First-principles data

r2SCAN ΔSCF gives a hafnium atom occupying an aluminum lattice site complexed with a nitrogen interstitial (Hf_Al–N_i) in aluminum nitride (charge -2, atom: Al with 5 N at 1.94 to 2.02 Å, 1.9 Å from the defect) (remark: such values missed their lab check, which had only other elements) a change in aluminum 2p binding energy from its perfect-crystal value of -1.28 eV, an initial-state component of the aluminum 2p XPS chemical shift, referenced to the defect-free host of -1.15 eV and a screening contribution to the Al 2p binding-energy shift with respect to the pristine crystal of -0.13 eV.